formula & space group & case & functional & theoretical HOMO-LUMO energy gap ΔE$_{HL}$ [eV] \\
\hline
MgOZr$_3$ & Pm-3m & neutral Mg vacancy, cell size N$_{atoms}$ = 35 & HSE06 & 0.000 \\